Q: What does r²SCAN on r²SCAN+rVV10 geometries give for a surface Ru atom (bonded to H and 9 Ru; 1.2 Å below the adsorbate-free surface's top heavy atom; one of 2 alike) beside intact adsorbed ZnEt2 on Ru(0001) with a quarter monolayer of atomic oxygen adsorbed at hcp hollows in a (2×2) arrangement (adsorbed at an areal density of 0.57/nm²) (remark: at best metastable, as a reacted form is lower)?
A: The Bader charge of Ru (ground state) is 0.03 e and the Bader charge of Ru (with the core hole, counting its charge) is -0.25 e.

Task: estimate the DFT (LDA) result for AlGaSSe2 in a single α-In2Se3-type layer with bottom-up stacking Se, Al, S, Ga, Se (the polar form is the one with its fourfold metal below, in a form with sixfold metals and the middle anion off-centre, on its own relaxed lattice) (remark: not checked against measurements).
Answer: energy relative to the polar form -49.90 meV per 5-atom cell